First-principles data

Compound; Theory; Remark; Adatom adsorption energy, E_ads = E(slab+atom) − E(slab) − E(atom) [eV]
single Co adatom on the Ru_0.75Si_0.25 top layer of Ru(0001); r²SCAN+rVV10; "this method missed its lab check on metal adatoms; the slab's magnetism may be an artefact; the added element's arrangement is assumed"; -3.789